Simulation summary

With GFN1-xTB (tight binding), we obtain for Si2SnGe (space group P-4m2) a Debye temperature derived from elastic moduli of 305.0 K.
With PET-OMat-S (machine-learned potential), we obtain for In8CuCoPd2 (space group P422) a Debye temperature derived from elastic moduli of 174.8 K.